Calculated properties

formula; space group; case; method; remark; result
Ga2Te5; Cmc21; -; HSE06+D3; -; mean atomic volume 33 Å^3/atom
Zr2ScIr6Co3; C2/m; -; PBEsol; -; enthalpy of formation -0.5 eV per atom
Ni3Ga2Al; P4/mmm; -; r²SCAN; -; electronic density of states near the Fermi level (within about 0.2 eV) 0.416 states/eV per atom
Sc4IrCu2Al; R-3m; -; PET-MAD-S 1.6 (machine-learned potential); -; enthalpy of formation -0.6 eV per atom
Hg3STe2(0 1 0) surface; Cmc2_1; film thickness 11.5 Å; r2SCAN+D3(BJ); -; surface energy γ 0.3 J/m^2
Rb2AsOF5; I4mm; (100) surface, 8.9 Å film; PBEsol+D3(BJ); doubtful: it includes the strain energy of another functional's geometry; surface energy γ 0.3 J/m^2
Rh4NiSi2; R-3m; As substituting for Si, 1 in 8; r²SCAN; -; electronic density of states near the Fermi level (within about 0.4 eV) 0.707 states/eV per atom
KHO(0 1 0) surface; P2_1/c; film thickness 9.8 Å; PBEsol; -; EA 1.0 eV
Au2Sn3(0001) surface; P6_3/mmc; film thickness 19.7 Å; r²SCAN; -; calculated band-gap energy 0.0 eV
Hf2ZrCN2; Immm; (001) surface, 9.7 Å film; PBEsol; -; electronic density of states near the Fermi level (within about 0.2 eV) 0.457 states/eV per atom
Y4CuSeS2; P2/m; Ta at the Y position (next to 2 Cu, 3 S and 1 Se), 1 out of 16; BEEF-vdW; -; electronic density of states near the Fermi level (within about 0.4 eV) 0.514 states/eV per atom
Co2Ni(0 0 1) surface; I4_1/amd; film thickness 10.3 Å; PBEsol+DMFT; -; "long-time d-shell moment in the paramagnet (maximum over sites) 1.569 μ_B; largest instantaneous d-shell magnetic moment 1.855 μ_B; quasiparticle mass enhancement 3.140"
Sc4RuPd3(1 1 0) surface; P4/mmm; film thickness 4.5 Å; r²SCAN; -; vacuum work function 3.6 eV
Rh4InSe8; F-43m; -; PET-OMAD-S (machine-learned potential); -; enthalpy of formation -0.4 eV per atom
Sc6IrAs2(10-10) surface; P-62m; film thickness 6.3 Å; HSE12s; doubtful: it includes the strain energy of another functional's geometry; surface energy γ 0.9 J/m^2
Ti5NbC3; C2/m; Mg substituting for Ti (site 2 of 4), 1 in 20; HSE06; -; substitution energy 2.4 eV
Sr2PdAg3Zn4; P-4m2; Hg at the Zn position (site 1 of 3), with 25% mercury; r²SCAN; -; electronic density of states near the Fermi level (within about 0.4 eV) 0.444 states/eV per atom
HfFeIn5; Pmmm; -; r2SCAN+rVV10; -; "electronic density of states near the Fermi level (within about 0.4 eV) 0.470 states/eV per atom; maximum local spin moment 2.475 μ_B"
ordered Hg0.6Zn0.4Te(1 0 0) surface; I-4m2; film thickness 4.5 Å; r²SCAN; -; EA 3.5 eV
Ba8RhPtAg2; P2/m; neutral vacancy on the Ag sublattice, 24-atom simulation cell, with respect to the elemental phases; vdW-DF-C09; doubtful: it includes the strain energy of another functional's geometry; defect formation energy 0.5 eV
Pb6Se5Te; Pmmm; Br at the Se position (site 2 of 3), 1 out of 20; HSE06; doubtful: differences from other cells or methods may come from unequal k-meshes, smearings or other settings; substitution energy 0.1 eV
Ti2In; P6_3/mmc; neutral O at an interstitial site, 36 atoms/cell; PBEsol; -; electronic density of states near the Fermi level (within about 0.4 eV) 1.178 states/eV per atom
V2Pd2C; R-3m; neutral vacancy on the Pd sublattice, 35 atoms/cell; r2SCAN+SOC; -; electronic density of states near the Fermi level (within about 0.4 eV) 0.867 states/eV per atom
Ir2Cu3; R-3m; -; r2SCAN+SOC; -; electronic density of states near the Fermi level (within about 0.2 eV) 0.622 states/eV per atom
ScCoBN(1 0 0) surface; P4/nmm; film thickness 9.9 Å; PBEsol; -; vacuum work function 4.1 eV
Fe3GaSi2; P6/mmm; neutral antisite Ga on the Si sublattice, 36-atom simulation cell, with respect to the elemental phases; r²SCAN; -; defect formation energy 0.3 eV
Ti4Al3; P63/m; -; EAM (force field); -; "second-order elastic constant C44 18.53 GPa; Voigt-Reuss-Hill Poisson ratio ν_VRH 0.355; longitudinal acoustic velocity (polycrystalline average) 5.484 km/s; aggregate shear-wave velocity VS 2.601 km/s; elastic-constant Debye temperature TD 335.1 K"
RbAg3Se2; P-3m1; Br substituting for Se, 1 in 12; LDA; -; "total magnetization of the cell 0.996 μ_B; maximum local spin moment 0.187 μ_B"
HfRu3C; Pm-3m; Zr at the Hf position, 1 out of 8; PBEsol; -; substitution energy 0.1 eV
Pt2ZnGa2; P-3m1; Ag at the Pt position, with 16.7% silver; HSE06; -; electronic density of states near the Fermi level (within about 0.4 eV) 0.215 states/eV per atom
Y2FeAl4Ge2; I4/mmm; neutral vacancy on the Y sublattice, 36 atoms/cell; HISS; -; electronic density of states near the Fermi level (within about 0.4 eV) 0.287 states/eV per atom
Mg2Y3Au2AgIn(1 1 0) surface; Amm2; film thickness 7.7 Å; r²SCAN; -; "average nearest-neighbor distance 2.836 Å; z_max − z_min of the slab's atomic positions 6.777 Å; shortest interatomic distance 2.738 Å"